At the HSE06 level, Ir substituting for Cu (Ir$_\text{Cu}$) in tetragonal spinel GeCu$_{2}$O$_{4}$ (1 of 8 replaced) shows a substitution energy of 2.04 eV.